Simulation summary

Q: What does DFT-r2SCAN give for tetragonal CdSnBi2 (#123)?
A: The lattice constant a is 4.086 Å, the lattice constant c is 6.871 Å, the density is 9.397 g/cm³ and the mean distance to the nearest neighbour is 3.314 Å.

Task: estimate the DFT-r2SCAN result for orthorhombic Bi5As4Te (#71) (external pressure of 1 GPa).
Answer: lattice constant a 4.149 Å, lattice constant b 6.043 Å, lattice constant c 22.26 Å, density 8.762 g/cm³, mean distance to the nearest neighbour 2.930 Å and shortest distance from Te to its first shell of neighbours 3.021 Å